Computed values

## S6 Sn1 V1 Zr1 (P3m1, No. 156)
DFT-HSE06 results
net magnetization: 0.11 μ_B/atom

## Hf1 In1 S2 (R-3m, No. 166)
DFT-r2SCAN results
V/N: 24.5 Å³ per atom

## Cl6 Ge1 Mn2 (C2/m, No. 12), parallel (FM) spin order
rVV10 results
a: 15.83 Å
b: 3.771 Å
c lattice constant: 7.308 Å
mass density: 3.046 g/cm3
average distance from each atom to its closest neighbor: 2.566 Å

## Ge1 O4 Pb2 (Pnma, No. 62)
DFT-PBEsol results
remark: without LO-TO splitting
highest Γ-point phonon frequency: 748 1/cm